Calculated properties

compound & system & method & remark & BDE at 0 K [eV] \\
\hline
the gas-phase dissociation CoF3 → CoF2 + F & - & ωB97M-V//ωB97X-D3(BJ) & not checked against measurements & 2.90 \\
the gas-phase dissociation Rh(MeCp)2 → Rh(MeCp) + MeCp & - & PBE0-D3(BJ)//ωB97X-D3(BJ) & not checked against measurements & 3.74 \\
the gas-phase dissociation C6H5I → Ph + I & parent molecule: iodobenzene & ωB97M-V//ωB97X-D3(BJ) & not checked against measurements & 2.82 \\
gas-phase dissociation Mo(Me-amd)2 → Mo(Me-amd) + Me-amd & Me-amd: N,N'-dimethylacetamidinato & r2SCAN-D4//ωB97X-D3(BJ) & not checked against measurements & 4.53 \\
gas-phase Ru(CO)(NH₃) fragmentation yielding Ru(NH₃) and CO & - & CCSD(T)//ωB97X-D3(BJ) & not checked against measurements; a ground state's spin is unsure & 2.79 \\
the gas-phase dissociation ZnMe(CH2tBu) → Zn(CH2tBu) + CH3 & - & r2SCAN-D4//ωB97X-D3(BJ) & not checked against measurements & 2.88 \\
the gas-phase dissociation SnMe(NH2)2 → Sn(NH2)2 + CH3 & - & B2GP-PLYP-D3(BJ)//ωB97X-D3(BJ) & not checked against measurements & 0.75 \\
the gas-phase dissociation GaHMeCl → GaHCl + CH3 & - & PBE0-D3(BJ)//ωB97X-D3(BJ) & not checked against measurements & 3.10 \\
gas-phase dissociation SiH3(CH2Ph) → SiH2(CH2Ph) + H & - & ωB97M-V//ωB97X-D3(BJ) & not checked against measurements & 3.94 \\
gas-phase dissociation GeCl2(SMe2) → GeCl2 + Me2S & - & PBE0-D3(BJ)//ωB97X-D3(BJ) & not checked against measurements & 0.90 \\
the gas-phase dissociation LaOCl → LaO + Cl & - & CCSD(T)//ωB97X-D3(BJ) & not checked against measurements & 4.79 \\
Cl atom loss from gaseous SnCl₂I₂ to form SnClI₂ & - & ωB97M-V//ωB97X-D3(BJ) & not checked against measurements & 3.45 \\
Cl atom loss from gaseous CCl₂BrI to form CClBrI & - & ωB97M-V//ωB97X-D3(BJ) & not checked against measurements & 2.91 \\
gas-phase dissociation SeH(NMe2) → Se(NMe2) + H & - & B2GP-PLYP-D3(BJ)//ωB97X-D3(BJ) & not checked against measurements & 2.61 \\
the gas-phase dissociation SiCl3(Me-amd) → SiCl3 + Me-amd & Me-amd: N,N'-dimethylacetamidinato & r2SCAN-D4//ωB97X-D3(BJ) & not checked against measurements & 3.98 \\
the gas-phase dissociation SiHFI2 → SiHFI + I & - & B2GP-PLYP-D3(BJ)//ωB97X-D3(BJ) & not checked against measurements & 3.13 \\